## Hf10CuGa2Sb5 (space group Cm, #8), element: Sb
r²SCAN+rVV10, harmonic results
root-mean-square displacement of Sb along one axis at 298 K by r2SCAN with dispersion forces: 0.067 Å